Simulation summary

1. acetic acid adsorbed on hydroxylated monoclinic HfO2(-111), with 2.3 terminal OH, 2.3 bridging OH and 2.3 H2O per nm², 0.76 intact molecules per nm²: r2SCAN+rVV10 (remark: at best metastable, as a reacted form is lower in r2SCAN+rVV10) shortest bond length between an O atom of the adsorbate and an Hf atom of the surface 2.26 Å, d_min(H···O) of O-H···O hydrogen bonds, adsorbate H to acceptor 1.37 Å, largest O-H bond length change upon adsorption 0.112 Å, largest C-O bond length change upon adsorption -0.073 Å, largest C-H bond length change upon adsorption 0.009 Å